| Formula | Space group | System | Functional | Remark | Result | lab value |
|---|---|---|---|---|---|---|
| Ag4 Pb1 | R3̄m | - | MACE-MPA-0 (machine-learned potential) | - | c44 14.09 GPa; ν_VRH 0.380; longitudinal sound velocity vl (polycrystalline) 2.692 km s⁻¹; S-wave velocity of the polycrystalline material 1.185 km s⁻¹; ΘD (elastic) 144.6 K | - |
| Al4 C6 Nb3 | R3̄m | - | DFT-PBEsol | - | density of states within about 0.4 eV of the Fermi energy 0.257 states/eV per atom | - |
| Mn1 Ni5 Rh1 Ta1 | Pmmm | - | r2SCAN+SOC | - | density of states within about 0.2 eV of the Fermi energy 0.660 states/eV per atom; max. atomic spin moment ms 3.818 Bohr magnetons; maximum absolute site-resolved orbital moment m_orb 0.018 Bohr magnetons | - |
| Ag6CdAl | P4/mmm | - | DFT-PBEsol | - | compression modulus 114 GPa | - |
| Al2 Fe5 Ga1 | P4/mmm | - | SevenNet-0 (machine-learned potential) | - | enthalpy of formation -0.24 eV/atom | - |
| Ta2MnPd9 | P4/mmm | - | DFT (r2SCAN) | - | net magnetization 0.42 μB per atom | - |
| Hf2ZrFe4Ge4 | Immm | - | MACE-MPA-0 (machine-learned potential) | - | V/N 15.1 Å³ per atom | - |
| Ag1 Al1 Pt1 Rh1 | F4̄3m | P = 10 GPa | DFT (LDA) | - | calculated Eg 0.00 eV | - |
| Cu1 Ni1 Si1 Sr1 | P6₃mc | - | v2-sregTM | - | density of states within about 0.2 eV of the Fermi energy 0.446 states/eV per atom | - |
| Al1 Au1 Sc1 | P6̄2c | ε_biax = +0.8% in the (101̄0) plane | SG4 | doubtful: the k-mesh, or the interpolation on it, may be too coarse | strain energy 1.193 meV per atom | - |
| Se6 Sn2 Ta1 | C2/m | - | r2SCAN+D3(BJ) | - | calculated Eg 0.00 eV | - |
| Mn1 Ru3 V2 | P4/mmm | - | DFT-PBEsol | not the ground state | calculated Eg 0.00 eV | - |
| indium vanadate | Cmcm | ε_biax = +3% in the (001) plane | HSE06+BSE | - | binding energy of the first direct exciton 1.200 eV; excitation energy of the lowest-lying bright excitonic state 3.848 eV; refractive index at 589 nm including excitonic effects 2.072 | - |
| 2H-tantalum diselenide | - | uniaxial [11̄00] strain of +2.4% | MS-PBEl | - | calculated Eg 0.00 eV | unstrained TaSe2 (2H, P63/mmc): band gap 0 eV (a metal, no gap) |
| Bi1 O6 Ru2 | P3̄1m | - | LAK | - | calculated Eg 0.00 eV | - |
| Si2N2O | Cmc21 | +1.2% shear strain between [100] and [010] | DFT-PBEsol | - | calculated direct gap Eg,dir 4.933 eV | - |